Calculations on PbGeSe2 in P4mm with r²SCAN+rVV10 (remark: doubtful: it includes the strain energy of another functional's geometry) yield a formation energy of -0.21 eV per atom.
With DFT (r2SCAN), we obtain for Cd3B2Sn3C2 in P-6m2 (remark: doubtful: it includes the strain energy of another functional's geometry) a formation energy of 0.93 eV per atom.
With DFT (PBEsol), we obtain for ordered In0.5Al0.5Sb in P-4m2 (uniaxial strain ∥ [001]: +2.4%) a calculated band gap of 0.44 eV.
Calculations on HfIrSi in P-62m with PET-OMat-S (machine-learned potential) yield a bulk modulus of 209 GPa.